PBE gives hexagonal MgRh6As4 (P-6m2, no. 187) a theoretical band gap of 0.00 eV.